Calculated properties

- α-cristobalite SiO2(101) with 4.9 Si-CH3 per nm², surface C atom (bonded to 3 H, and to F of the adsorbate; 1.1 Å above the adsorbate-free surface's top heavy atom) beside reacted ClF3 (split into ClF (with no bond to the surface), CH3F (with CH3 from the slab, with no bond to the surface) and F (on Si)), coverage 0.61 per nm²: r²SCAN+rVV10 (remark: other products may be lower) carbon–hydrogen bond length 1.09 Å, surface–adsorbate C–F bond length 1.39 Å